Simulation summary

DFT-PBE predicts that Na4SnS4 (P-421c) has an elastic shear modulus of 11 GPa and a Young's modulus of elasticity of 28 GPa.

DFT-PBE gives Hf₂FeCoSb₂ (P4̄m2, No. 115) a largest atom-resolved magnetic moment of 1.03 μ_B, a μ0M of 0.10 T, a magnitude of the spin polarization at the Fermi level of 93 % and a FM stabilisation energy against the most favourable competing order of 13 meV per magnetic atom.

r2SCAN+rVV10 predicts that Mo(OH)₃ (P6̄, No. 174) has a volume per atom of 10.3 Å^3/atom.

DFT-r2SCAN predicts that RhIrBe₂ (Fm3̄m, No. 225) has a volume per atom of 10.7 Å^3/atom.

DFT-HSE06 gives LaCu₂BS₄ (Ama2, No. 40) a calculated bandgap of 2.28 eV.

DFT-PBE gives Sc₂ZnGa (Fm3̄m, No. 225) a formation energy per atom of -0.52 eV/atom.

DFT-r2SCAN gives PrAlSi (I4₁md, No. 109) a formation energy per atom of -0.73 eV/atom.

DFT-r2SCAN gives W₆Ni₆C (Fd3̄m, No. 227) a magnetic moment of 0.00 μB per atom.

DFT-HSE06 predicts that zinc blende cobalt(II) selenide has a calculated bandgap of 2.39 eV.

DFT-r2SCAN gives Eu₂Ir₂HgSn₃ (Cm, No. 8) a formation energy per atom of -0.57 eV/atom.

DFT-HSE06 predicts that Lu₂CoRhO₆ (P2₁/c, No. 14) has a magnetic moment of 0.00 μB per atom.

DFT-HSE06 gives cesium auride oxide (P6₃/mmc, No. 194) a calculated bandgap of 2.46 eV.